Simulation summary

Calculations on Ba3(AsO4)2 (space group R-3m) with DFT-HSE06 yield a calculated minimum direct band gap of 6.49 eV. With DFT-HSE06, we obtain for potassium tetrachlorostannate(II) (K2SnCl4) (space group Cc) a calculated minimum direct band gap of 4.88 eV and a calculated Eg^SOC of 4.69 eV. Calculations on Rh4Zr3Te4 (space group P-43m) with DFT-HSE06 yield a calculated minimum direct band gap of 1.57 eV. With HSE06+D3, we obtain for ordered MgSe0.2S0.8 (space group R3m) a calculated minimum direct band gap of 4.16 eV and a calculated Eg^SOC of 3.34 eV.